1. CoCu3 [Pmmm]: DFT (PBE) total magnetic moment per atom 0.40 μB per atom